Computed values

compound & space group & system & theory & remark & result \\
\hline
Sr3Pd6Sn3AsP2 & Fmm2 & - & PBEsol+DMFT & - & maximum dynamically screened moment of a d shell in the paramagnetic state 0.021 μ_B; instantaneous d-shell moment (maximum over sites) 0.680 μ_B; quasiparticle mass renormalisation 1.012 \\
BeZnS2 & Cm & (11-20) surface, 5.4 Å film & HSE06 & - & theoretical bandgap energy 3.47 eV \\
GaTaO4 & Cmmm & F substituting for O (next to 1 Ga and 2 Ta), 1 in 16 & HSE06 & - & lattice constant a 6.450 angstrom; unit cell dimension b 6.793 angstrom; cell length c 3.016 angstrom; mean dopant–neighbour distance over the 3 closest atoms 2.207 angstrom; volume change per atom 1.177 % \\
monoclinic Ga$_{6}$PAs$_{5}$ & C2 & neutral Ga vacancy (site 2 of 3), vs. pure elements, 36 atoms/cell & r²SCAN & - & energy of formation 3.86 eV \\
pyrite-type GeN$_{2}$ & Pa$\bar{3}$ & As on the Ge site, 1/8 substitution & SCAN & doubtful & theoretical width of the largest electronic gap close to E$_{F}$ 0.817 eV \\
tetragonal DyCuOSe & P4/nmm & (101)-oriented surface, 3.5 Å thick & PBEsol & not the ground state & spin polarization near the Fermi level -95.78 % \\
orthorhombic BaMgLa$_{2}$O$_{5}$ & Immm & - & PBEsol & - & theoretical bandgap energy 2.57 eV \\
HfPd2Au6 & - & (100) film, about 12 Å thick (on the ordered crystal's own axes), with Cu for the outermost Au & HSE06 & - & theoretical bandgap energy 0.00 eV \\